DFT results

Calculations on C on Si's site next to Ge on Si's site in 4H-SiC (space group P63mc) (4H polytype, charge 0, Cs symmetry, local vibrational mode: the 2nd highest of 4, mainly a stretch of C-C, in a phonon gap) with DFT-r2SCAN (remark: its lab check passed, but had no case like this) yield a harmonic frequency of 698 cm-1, a harmonic LVM frequency (defect carbon as ¹³C instead of ¹²C) of 695 cm-1 and an ω_harm (¹²C → ¹³C at one C 1.66 Å from defect C) of 688 cm-1.

Calculations on a gain peak (mostly the Si-H stretch of SiH bonded to three Si) in the infrared difference spectrum (after less before, reacting groups only, field normal to the surface, 20 cm-1 line width) of the step SbH3(g) → SbH2* + H* (at two bonded surface atoms (bare Si and bare Si)) on otherwise hydrogen-terminated Si(110) surface (cell area 1.3 nm²) with r²SCAN+rVV10 (remark: the product may have lower forms) yield a harmonic vibrational frequency of 2141 cm-1.

Calculations on the vacancy-silicon pair (V_{In}–Si_{Ga}) in monoclinic Ga1 In1 O4 Zn1 (space group P2/m) (Ga and Zn ordered in rows, charge -2, C1 symmetry, local vibrational mode: the highest of 4, mainly a stretch of O-Si) with PBEsol at r²SCAN's lattice (remark: its lab check passed, but had no case like this) yield a harmonic frequency of 877 cm-1.

Calculations on the band of the bend of OH bonded to Hf and Zn (the higher in wavenumber of 2 such; one mode per cell) at the reacting site after the step O-H* + ZnEt2 → O-ZnEt* + C2H6 on (-111) facet of monoclinic HfO2 hydroxylated to 2.3 terminal and 2.3 bridging OH sites per nm² (cell area 1.3 nm²) with r²SCAN+rVV10 (remark: such values missed their lab check in r2SCAN+rVV10; the product may have lower forms) yield a harmonic vibrational frequency of 862 cm-1 and a harmonic band position after H → D exchange of 626 cm-1.